Simulation summary

Within AM05, La2C2N4IBr [Pm] is found to have an enthalpy of formation of -1.21 eV atom⁻¹.